Computed values

Q: What does HSE06 give for Mg(Zn) (site 3 of 3) in CdHg₄Zn₃S₈ (P3m1) (site fraction 1/9) (remark: doubtful: it includes the strain energy of another functional's geometry)?
A: The ΔE_sub is -1.37 eV.

Task: estimate the PBEsol result for P substituting for B in MgRh2PtB (P4/mmm) (1 in 8).
Answer: ΔE_sub 0.59 eV

Task: estimate the r2SCAN+SOC result for In(Zn) (8-fold site) in Ir₂AuZn₃ (C2/m) (site fraction 1/12) (remark: doubtful: it includes the strain energy of another functional's geometry).
Answer: ΔE_sub 0.65 eV

Task: estimate the r2SCAN+rVV10 result for Tc substituting for Os in OsHCl6 (C2/m) (1 in 4).
Answer: ΔE_sub -1.22 eV

Q: What does HSE06 give for Cl(F) (site 1 of 2) in silver hexafluorotantalate (AgTaF₆) (P4₂/mcm) (site fraction 1/24) (remark: doubtful: it includes the strain energy of another functional's geometry)?
A: The ΔE_sub is 2.35 eV.

Task: estimate the r2SCAN result for C(N) (site 2 of 4) in Ga₅Al₃N₄P₄ (R3m) (site fraction 1/12).
Answer: ΔE_sub 2.30 eV

Q: What does PBEsol give for Sc(In) in silver indium selenide (AgInSe₂) (R3̄m) (site fraction 1/7)?
A: The ΔE_sub is -2.65 eV.

Q: What does HSE06 give for P(Se) (site 2 of 2) in ordered In₂S₁.₅Se₁.₅ (C2) (site fraction 1/9) (remark: doubtful: it includes the strain energy of another functional's geometry)?
A: The ΔE_sub is 2.33 eV.

Task: estimate the LDA result for P(Se) (site 1 of 5) in HfSSe (P1) (site fraction 1/10) (remark: doubtful: it includes the strain energy of another functional's geometry).
Answer: ΔE_sub 1.89 eV

Q: What does r2SCAN give for a substitutional vanadium impurity at the Ta site in hexagonal ditantalum nitride (P3̄1m) (site fraction 1/18)?
A: The ΔE_sub is 0.17 eV.

Task: estimate the PBEsol result for Mo(Cr) (14-fold site) in A15 chromium (site fraction 1/32).
Answer: ΔE_sub 0.41 eV

Task: estimate the PBEsol result for Sb(Si) (site 5 of 6) in Sn₂Ge₂Si₃ (P1) (site fraction 1/12) (remark: doubtful).
Answer: ΔE_sub 0.58 eV